Calculated properties

crystal	system	functional	remark	core-level Zr 3d5/2 binding-energy shift (relative to the substrate's own line) [eV]
clean monoclinic ZrO2(-111) surface	surface Zr atom (bonded to 6 O and H; 0.9 Å below the adsorbate-free surface's top heavy atom) beside intact adsorbed SiHCl3, 0.75 nm⁻² coverage	HSE06 ΔSCF on r²SCAN+rVV10 geometries	its lab check passed, but had no case like this; at best metastable, as a reacted form is lower; less sure for a transition metal in a compound	-0.30